DFT results

crystal  symmetry  method  result  observed
europium oxide (EuO)  Fm-3m  HSEsol  bulk modulus B 102 GPa  bulk modulus = 92 GPa
rhombohedral BiI₃  -  PBEsol  lattice constant a 7.573 angstrom; unit-cell edge length c 20.867 angstrom  a = 7.52, c = 20.7 Å